DFT results

Formula, Symmetry, Case, Functional, Remark, Result
beta-Si₃N₄, P6₃/m, Ir-on-Si substitution, r2SCAN, the spin is unsure, "Ir site-projected magnetic moment inside the PAW augmentation sphere, defect charge +2 0.29 μB; Ir site-projected magnetic moment inside the PAW augmentation sphere, defect charge 0 0.56 μB; Ir site-projected magnetic moment inside the PAW augmentation sphere, defect charge -3 0.49 μB; Ir site-projected magnetic moment inside the PAW augmentation sphere, defect charge -4 0.16 μB"
wurtzite ZnO, P63mc, Ir on Zn's site, r2SCAN, the spin is unsure, "Ir site-projected magnetic moment inside the PAW augmentation sphere, defect charge 0 1.92 μB"